DFT results

The initial uptake of tricarbonyl(trimethylenemethane)ruthenium after the inhibitor HCOOH (100 Pa; a layer with a one-molecule gap in each cell wherever it stays) on bare TiN(100) versus amorphous Si3N4 with 4.3 NH2 and 4.3 NH per nm² (precursor at 10 Pa) was studied in transition-state theory on rev-vdW-DF2//r2SCAN+rVV10 (no better than guessing on published processes) (remark: this method missed its lab check on sticking probabilities; first steps on ideal surfaces, not a film's selectivity; one patch of a glass that a learned potential made; the limits are for a further step that takes 1 s or no time; the slab has a lower form; this approach missed its lab check on selectivity; uptake on Si3N4 may be too low; uptake on TiN(100) may be too low), where its lower limit of log10 of the uptake rate on TiN(100) over that on Si₃N₄ at 150 °C equals -4.2, its lower limit of log10 of the uptake rate on TiN(100) over that on Si₃N₄ at 250 °C equals -3.7, its lower limit of log10 of the uptake rate on TiN(100) over that on Si₃N₄ at 350 °C equals -3.4, its upper limit of log10 of the uptake rate on TiN(100) over that on Si₃N₄ at 150 °C equals 3.3, its upper limit of log10 of the uptake rate on TiN(100) over that on Si₃N₄ at 250 °C equals 2.3 and its upper limit of log10 of the uptake rate on TiN(100) over that on Si₃N₄ at 350 °C equals 1.6.